Calculated properties

PBEsol predicts that CdMg4S4Se in I-4m2, No. 119 (-1.5% biaxial strain in the (110) plane) has an energy relative to the unstrained cell of 1.625 meV/atom and a mean in-plane stress, positive in tension of -0.750 GPa.